{"compound": "(100)-oriented K2O4PTl surface", "space_group": "Imm2", "system": "14.2 Å film", "method": "PBEsol", "E_vac − E_CBM [eV]": 2.59}
{"compound": "GaNbO4", "space_group": "P2/c", "system": "(001) surface, 9.9 Å film", "method": "r2SCAN", "E_vac − E_CBM [eV]": 4.16}
{"compound": "(010)-oriented AuBaScTe3 surface", "space_group": "P21/m", "system": "13.0 Å film", "method": "mBEEF", "E_vac − E_CBM [eV]": 3.64}
{"compound": "Na2US3", "space_group": "C2/m", "system": "(010) surface, 11.9 Å film", "method": "PBEsol", "E_vac − E_CBM [eV]": 3.48}